Computed values

WSiGe (space group P3212) by SCAN => ΔH$_{mix}$ relative to WSi$_{2}$ (P6222) and WGe$_{2}$ (P6222) 31.56 meV/atom